When a surface Si atom (bonded to 3 Si, and to O of the adsorbate; 0.3 Å below the adsorbate-free surface's top heavy atom; one of 2 alike) beside reacted acetylacetone (enol) (split into C5H7O (on Si) and OH (on Si)) on bare Si(100), with buckled dimers (p(2×2)) (coverage 0.85 per nm²) is calculated with HSE06 ΔSCF on r2SCAN+rVV10 geometries (remark: other products may be lower), the binding energy Eb of the silicon 2p3/2 level with respect to the vacuum level of the surface without adsorbates (calibrated to one measured line) is 105.14 eV and the EB(Si 2p3/2) − EB(substrate Si 2p3/2) is 0.84 eV.